Within r2SCAN, HfO2 in P21/c (baddeleyite structure, axes a < b < c, β = 100°, in shear on (110) along [001], other stresses relaxed) is found to have a distance between the Hf-O neighbours that the load stretches most (at 0% shear strain) of 2.239 Å, a distance between the Hf-O neighbours that the load stretches most (at 1.4% shear strain) of 2.255 Å, a distance between the Hf-O neighbours that the load stretches most (at 3.5% shear strain) of 2.277 Å, a distance between the Hf-O neighbours that the load stretches most (at 7% shear strain) of 2.319 Å, a distance between the Hf-O neighbours that the load stretches most (at 10.5% shear strain) of 2.370 Å and a distance between the Hf-O neighbours that the load stretches most (at 12.2% shear strain) of 2.413 Å.